DFT results

Crystal & System & Functional & Remark & Result \\
\hline
two-atom system of uncharged Ne and Cr in free space & state: lowest found, energy reference: free atoms & scalar-relativistic LDA & not checked against measurements & energy relative to the separated atoms at R = 0.125 Å 11688.5 eV; energy relative to the separated atoms at R = 0.15 Å 8476.8 eV; energy relative to the separated atoms at R = 0.2 Å 4833.7 eV; energy relative to the separated atoms at R = 0.25 Å 3008.7 eV; energy relative to the separated atoms at R = 0.3 Å 2016.0 eV; energy relative to the separated atoms at R = 0.35 Å 1422.7 eV \\
two-atom system of uncharged Rh and Te in free space & state: lowest found, energy reference: free atoms & scalar-relativistic r2SCAN & not checked against measurements & energy relative to the separated atoms at R = 1.4 Å 43.53 eV; energy relative to the separated atoms at R = 1.5 Å 26.80 eV; energy relative to the separated atoms at R = 1.6 Å 15.69 eV; energy relative to the separated atoms at R = 1.8 Å 3.942 eV; energy relative to the separated atoms at R = 2 Å -0.881 eV; energy relative to the separated atoms at R = 2.2 Å -2.701 eV \\
two-atom system of uncharged O and Mg in free space & state: lowest found, energy reference: free atoms & scalar-relativistic r2SCAN & not checked against measurements & energy relative to the separated atoms at R = 0.07 Å 12393.9 eV; energy relative to the separated atoms at R = 0.1 Å 7348.1 eV; energy relative to the separated atoms at R = 0.125 Å 5156.7 eV; energy relative to the separated atoms at R = 0.15 Å 3806.2 eV; energy relative to the separated atoms at R = 0.2 Å 2302.8 eV; energy relative to the separated atoms at R = 0.25 Å 1507.8 eV \\
two-atom system of uncharged Cu and Kr in free space & state: lowest found, energy reference: free atoms & scalar-relativistic ωB97M-V & not checked against measurements & energy relative to the separated atoms at R = 2 Å 1.291 eV; energy relative to the separated atoms at R = 2.2 Å 0.556 eV; energy relative to the separated atoms at R = 2.4 Å 0.253 eV; energy relative to the separated atoms at R = 2.6 Å 0.118 eV \\
an isolated pair of neutral Ni and Rb atoms & lowest electronic state found, relative to the separate atoms & scalar-relativistic ωB97M-V & not checked against measurements & energy relative to the separated atoms at R = 0.25 Å 10541.8 eV; energy relative to the separated atoms at R = 0.3 Å 6933.8 eV; energy relative to the separated atoms at R = 0.35 Å 4588.1 eV; energy relative to the separated atoms at R = 0.4 Å 3174.5 eV; energy relative to the separated atoms at R = 0.45 Å 2282.1 eV; energy relative to the separated atoms at R = 0.5 Å 1665.8 eV \\
an isolated pair of neutral Sr and Sb atoms & lowest electronic state found, relative to the separate atoms & scalar-relativistic PBE0 & not checked against measurements & energy relative to the separated atoms at R = 0.7 Å 979.7 eV; energy relative to the separated atoms at R = 0.8 Å 591.9 eV; energy relative to the separated atoms at R = 0.9 Å 369.7 eV; energy relative to the separated atoms at R = 1 Å 241.0 eV; energy relative to the separated atoms at R = 1.1 Å 162.6 eV; energy relative to the separated atoms at R = 1.2 Å 111.9 eV \\
two-atom system of uncharged Fe and Sn in free space & state: lowest found, energy reference: free atoms & scalar-relativistic PBE0 & not checked against measurements & energy relative to the separated atoms at R = 0.7 Å 616.7 eV; energy relative to the separated atoms at R = 0.8 Å 377.8 eV; energy relative to the separated atoms at R = 0.9 Å 241.8 eV; energy relative to the separated atoms at R = 1 Å 157.5 eV; energy relative to the separated atoms at R = 1.1 Å 102.0 eV; energy relative to the separated atoms at R = 1.2 Å 66.12 eV \\
two-atom system of uncharged Y and Au in free space & state: lowest found, energy reference: free atoms & scalar-relativistic ωB97M-V & not checked against measurements & energy relative to the separated atoms at R = 0.35 Å 10405.5 eV; energy relative to the separated atoms at R = 0.4 Å 7168.0 eV; energy relative to the separated atoms at R = 0.45 Å 5026.5 eV; energy relative to the separated atoms at R = 0.5 Å 3567.0 eV; energy relative to the separated atoms at R = 0.6 Å 1927.9 eV; energy relative to the separated atoms at R = 0.7 Å 1122.6 eV \\
two-atom system of uncharged F and Na in free space & state: lowest found, energy reference: free atoms & scalar-relativistic CCSD(T) & not checked against measurements; less sure, as one determinant describes the pair poorly & energy relative to the separated atoms at R = 0.125 Å 5308.7 eV \\
two-atom system of uncharged Kr and Hf in free space & state: lowest found, energy reference: free atoms & scalar-relativistic PBE0 & not checked against measurements & energy relative to the separated atoms at R = 0.8 Å 537.0 eV; energy relative to the separated atoms at R = 0.9 Å 335.5 eV; energy relative to the separated atoms at R = 1 Å 215.3 eV \\
two-atom system of uncharged F and Ir in free space & state: lowest found, energy reference: free atoms & scalar-relativistic CCSD(T) & not checked against measurements & energy relative to the separated atoms at R = 0.2 Å 10766.7 eV; energy relative to the separated atoms at R = 0.3 Å 4272.9 eV; energy relative to the separated atoms at R = 0.35 Å 2844.1 eV; energy relative to the separated atoms at R = 0.4 Å 1969.0 eV; energy relative to the separated atoms at R = 0.45 Å 1405.2 eV; energy relative to the separated atoms at R = 0.5 Å 1020.7 eV \\
an isolated pair of neutral Ca and Br atoms & lowest electronic state found, relative to the separate atoms & scalar-relativistic LDA & not checked against measurements & energy relative to the separated atoms at R = 0.25 Å 7657.5 eV; energy relative to the separated atoms at R = 0.3 Å 4987.7 eV; energy relative to the separated atoms at R = 0.35 Å 3443.6 eV; energy relative to the separated atoms at R = 0.4 Å 2472.2 eV; energy relative to the separated atoms at R = 0.45 Å 1755.1 eV; energy relative to the separated atoms at R = 0.5 Å 1264.4 eV \\
two-atom system of uncharged Si and Ag in free space & state: lowest found, energy reference: free atoms & scalar-relativistic PBE0 & not checked against measurements & energy relative to the separated atoms at R = 1.1 Å 62.81 eV; energy relative to the separated atoms at R = 1.2 Å 39.26 eV; energy relative to the separated atoms at R = 1.3 Å 24.73 eV; energy relative to the separated atoms at R = 1.4 Å 15.53 eV; energy relative to the separated atoms at R = 1.5 Å 9.525 eV; energy relative to the separated atoms at R = 1.6 Å 5.473 eV \\
two-atom system of uncharged Na and Kr in free space & state: lowest found, energy reference: free atoms & scalar-relativistic MP2 & not checked against measurements & energy relative to the separated atoms at R = 3 Å 0.148 eV; energy relative to the separated atoms at R = 3.25 Å 0.091 eV; energy relative to the separated atoms at R = 3.5 Å 0.055 eV \\
two-atom system of uncharged Kr and Pd in free space & state: lowest found, energy reference: free atoms & scalar-relativistic PBE0 & not checked against measurements & energy relative to the separated atoms at R = 0.7 Å 810.5 eV; energy relative to the separated atoms at R = 0.8 Å 500.1 eV; energy relative to the separated atoms at R = 0.9 Å 306.5 eV; energy relative to the separated atoms at R = 1 Å 188.1 eV; energy relative to the separated atoms at R = 1.1 Å 117.2 eV; energy relative to the separated atoms at R = 1.2 Å 74.22 eV \\
an isolated pair of neutral Sb and Hg atoms & lowest electronic state found, relative to the separate atoms & scalar-relativistic PBE0 & not checked against measurements & energy relative to the separated atoms at R = 1.5 Å 40.07 eV; energy relative to the separated atoms at R = 1.6 Å 26.26 eV; energy relative to the separated atoms at R = 1.8 Å 11.21 eV; energy relative to the separated atoms at R = 2 Å 4.677 eV; energy relative to the separated atoms at R = 2.2 Å 1.918 eV; energy relative to the separated atoms at R = 2.4 Å 0.833 eV \\
an isolated pair of neutral Be and Hf atoms & lowest electronic state found, relative to the separate atoms & scalar-relativistic r2SCAN & not checked against measurements; lacks spin-orbit coupling, which matters here & energy relative to the separated atoms at R = 0.7 Å 155.5 eV; energy relative to the separated atoms at R = 0.8 Å 95.30 eV; energy relative to the separated atoms at R = 0.9 Å 58.75 eV; energy relative to the separated atoms at R = 1 Å 36.41 eV; energy relative to the separated atoms at R = 1.1 Å 22.84 eV; energy relative to the separated atoms at R = 1.2 Å 14.63 eV \\
two-atom system of uncharged Ni and Se in free space & state: lowest found, energy reference: free atoms & scalar-relativistic r2SCAN & not checked against measurements & energy relative to the separated atoms at R = 0.25 Å 9761.6 eV; energy relative to the separated atoms at R = 0.3 Å 6429.1 eV; energy relative to the separated atoms at R = 0.35 Å 4285.6 eV; energy relative to the separated atoms at R = 0.4 Å 2911.8 eV; energy relative to the separated atoms at R = 0.45 Å 2057.5 eV; energy relative to the separated atoms at R = 0.5 Å 1503.5 eV \\
two-atom system of uncharged Y and Cs in free space & state: lowest found, energy reference: free atoms & scalar-relativistic r2SCAN & not checked against measurements & energy relative to the separated atoms at R = 0.8 Å 632.0 eV; energy relative to the separated atoms at R = 0.9 Å 409.4 eV; energy relative to the separated atoms at R = 1 Å 276.9 eV; energy relative to the separated atoms at R = 1.1 Å 191.8 eV; energy relative to the separated atoms at R = 1.2 Å 134.4 eV; energy relative to the separated atoms at R = 1.3 Å 95.31 eV \\
two-atom system of uncharged Mn and Os in free space & state: lowest found, energy reference: free atoms & scalar-relativistic MP2 & not checked against measurements; lacks spin-orbit coupling, which matters here; less sure, as one determinant describes the pair poorly & energy relative to the separated atoms at R = 1.6 Å 5.105 eV \\
two-atom system of uncharged Ti and Br in free space & state: lowest found, energy reference: free atoms & scalar-relativistic MP2 & not checked against measurements & energy relative to the separated atoms at R = 0.9 Å 186.4 eV; energy relative to the separated atoms at R = 1 Å 119.8 eV; energy relative to the separated atoms at R = 1.1 Å 77.74 eV; energy relative to the separated atoms at R = 1.2 Å 51.31 eV; energy relative to the separated atoms at R = 1.3 Å 33.01 eV; energy relative to the separated atoms at R = 1.4 Å 20.56 eV \\
two-atom system of uncharged Ru and Ag in free space & state: lowest found, energy reference: free atoms & scalar-relativistic ωB97M-V & not checked against measurements & energy relative to the separated atoms at R = 2.4 Å -1.415 eV \\
two-atom system of uncharged Sn and Ba in free space & state: lowest found, energy reference: free atoms & scalar-relativistic ωB97M-V & not checked against measurements & energy relative to the separated atoms at R = 0.35 Å 9974.8 eV; energy relative to the separated atoms at R = 0.4 Å 6980.3 eV; energy relative to the separated atoms at R = 0.45 Å 5008.9 eV; energy relative to the separated atoms at R = 0.5 Å 3688.9 eV; energy relative to the separated atoms at R = 0.6 Å 2050.3 eV; energy relative to the separated atoms at R = 0.7 Å 1219.7 eV \\
an isolated pair of neutral Ag and Os atoms & lowest electronic state found, relative to the separate atoms & scalar-relativistic LDA & not checked against measurements & energy relative to the separated atoms at R = 0.4 Å 7953.5 eV; energy relative to the separated atoms at R = 0.45 Å 5498.3 eV; energy relative to the separated atoms at R = 0.5 Å 3903.6 eV; energy relative to the separated atoms at R = 0.6 Å 2121.1 eV; energy relative to the separated atoms at R = 0.7 Å 1212.6 eV; energy relative to the separated atoms at R = 0.8 Å 704.8 eV \\
two-atom system of uncharged B and C in free space & state: lowest found, energy reference: free atoms & scalar-relativistic Hartree-Fock & not checked against measurements & energy relative to the separated atoms at R = 1.2 Å -1.607 eV \\
an isolated pair of neutral As and Os atoms & lowest electronic state found, relative to the separate atoms & scalar-relativistic CCSD(T) & not checked against measurements; lacks spin-orbit coupling, which matters here & energy relative to the separated atoms at R = 1.6 Å 8.201 eV; energy relative to the separated atoms at R = 1.8 Å 0.041 eV; energy relative to the separated atoms at R = 2 Å -2.590 eV \\
an isolated pair of neutral H and As atoms & lowest electronic state found, relative to the separate atoms & scalar-relativistic PBE0 & not checked against measurements & energy relative to the separated atoms at R = 0.6 Å 45.92 eV; energy relative to the separated atoms at R = 0.7 Å 27.00 eV; energy relative to the separated atoms at R = 0.8 Å 15.22 eV; energy relative to the separated atoms at R = 0.9 Å 7.836 eV; energy relative to the separated atoms at R = 1 Å 3.234 eV; energy relative to the separated atoms at R = 1.1 Å 0.409 eV \\
an isolated pair of neutral Cl and Mo atoms & lowest electronic state found, relative to the separate atoms & scalar-relativistic LDA & not checked against measurements & energy relative to the separated atoms at R = 0.6 Å 750.7 eV; energy relative to the separated atoms at R = 0.7 Å 460.3 eV; energy relative to the separated atoms at R = 0.8 Å 288.5 eV; energy relative to the separated atoms at R = 0.9 Å 179.3 eV; energy relative to the separated atoms at R = 1 Å 111.1 eV; energy relative to the separated atoms at R = 1.1 Å 70.49 eV \\
two-atom system of uncharged V and In in free space & state: lowest found, energy reference: free atoms & scalar-relativistic ωB97M-V & not checked against measurements & energy relative to the separated atoms at R = 0.6 Å 1036.0 eV; energy relative to the separated atoms at R = 0.7 Å 588.7 eV; energy relative to the separated atoms at R = 0.8 Å 355.9 eV; energy relative to the separated atoms at R = 0.9 Å 226.7 eV; energy relative to the separated atoms at R = 1 Å 149.5 eV; energy relative to the separated atoms at R = 1.1 Å 100.6 eV \\
two-atom system of uncharged Sr and Ir in free space & state: lowest found, energy reference: free atoms & scalar-relativistic PBE0 & not checked against measurements; lacks spin-orbit coupling, which matters here & energy relative to the separated atoms at R = 1.8 Å 1.562 eV; energy relative to the separated atoms at R = 2 Å -1.100 eV; energy relative to the separated atoms at R = 2.2 Å -2.208 eV \\
an isolated pair of neutral Sn and Te atoms & lowest electronic state found, relative to the separate atoms & scalar-relativistic r2SCAN & not checked against measurements & energy relative to the separated atoms at R = 1.4 Å 53.27 eV; energy relative to the separated atoms at R = 1.5 Å 34.86 eV; energy relative to the separated atoms at R = 1.6 Å 22.32 eV; energy relative to the separated atoms at R = 1.8 Å 7.564 eV; energy relative to the separated atoms at R = 2 Å 0.446 eV; energy relative to the separated atoms at R = 2.2 Å -2.761 eV \\
two-atom system of uncharged Na and Fe in free space & state: lowest found, energy reference: free atoms & scalar-relativistic PBE0 & not checked against measurements & energy relative to the separated atoms at R = 0.45 Å 785.5 eV; energy relative to the separated atoms at R = 0.5 Å 569.2 eV; energy relative to the separated atoms at R = 0.6 Å 322.8 eV; energy relative to the separated atoms at R = 0.7 Å 198.8 eV; energy relative to the separated atoms at R = 0.8 Å 127.7 eV; energy relative to the separated atoms at R = 0.9 Å 81.85 eV \\